DFT results

At the DFT (r2SCAN) level, the (301) surface plane of Pd6Au3H (space group Pmmn) shows a surface energy of 1.26 J/m². At the DFT (r2SCAN) level, W3Tc7CoSi5 (space group R3m) shows a net magnetic moment of 0.03 μB per atom. At the hybrid DFT (HSE06) level, HgZnSn2P4 (space group I-42m) shows a formation energy of -0.13 eV per atom. According to r²SCAN+U, Rb12HgU5Br36 (space group P-1) (remark: the magnetic order is undecided) has a largest atomic moment of 1.95 μB, a magnetisation of 0.05 T and a lead of parallel spins over the best other order of 0.0 meV per magnetic atom. According to r²SCAN, from the Fermi surface, Ce2Ir3Al9 (space group Cmcm) has a mean plasma frequency of 1.90 eV. At the hybrid DFT (HSE06) level, Ca2Pd3O5 (space group Cmmm) shows a calculated least direct gap of 1.03 eV. According to DFT (r2SCAN), chalcopyrite Ga2AsP has a formation energy of -0.49 eV per atom. At the hybrid DFT (HSE06) level, CaCu3O4 (space group Pm-3n) shows a calculated band gap of 2.38 eV.